Task: estimate the HSE06 on r2SCAN+rVV10 geometries result for antipolar orthorhombic (Pbca) HfO2 with La on 6.25% of the cation sites and Nb on 6.25% of the cation sites (clamped to the polar phase's (001) plane at +2% biaxial strain, in its own lowest orientation, one quasi-random Hf28La2Nb2O64 cell) (remark: not checked against measurements).
Answer: theoretical E_gap (counting any defect levels) 4.4 eV

Q: What does TASK give for H_i point defect near the interface of a-La₂O₃ on a-SiO₂ (3.5 Å into the amorphous SiO2 from interface 2, bonded to 1 O at charge +1, bonded to 1 Si at charge -1) (remark: one site in one model; a metastable level in HSE06; its depth differs with its charge; the same calculation in HSE06 missed its lab check)?
A: The (0/-1) charge transition level above the a-La₂O₃ VBM is 1.24 eV.

Task: estimate the binary-encounter-Bethe (BEB) theory on G0W0 levels//ωB97X-D3(BJ) result for gaseous InMe(hfac) (name: (hexafluoroacetylacetonato)(methyl)indium) (remark: not checked against measurements).
Answer: σ_ion (total, electron impact, 70 eV) 24.4 Å², σ_ion (total, electron impact, 100 eV) 25.4 Å², σ_ion (total, electron impact, 200 eV) 22.3 Å², σ_ion (total, electron impact, 500 eV) 14.3 Å² and σ_ion (total, electron impact, 1000 eV) 9.03 Å²

Task: estimate the PBEsol on HSE06 geometries result for phosphorus on the nitrogen site paired with arsenic on the nitrogen site (P_N–As_N) in gallium nitride (GaN) (charge +1, spin 1/2, about C1 symmetry, nucleus: N with 4 Ga at 1.92 to 1.97 Å, 3.32 Å from the atom with the most spin).
Answer: ¹⁴N isotropic hyperfine coupling constant 9.12 MHz, axial part b of the ¹⁴N hyperfine interaction (A∥ = a_iso + 2b) 3.22 MHz, e²Qq/h (¹⁴N) 0.28 MHz and Voronoi atomic spin population ρ 0.065 electrons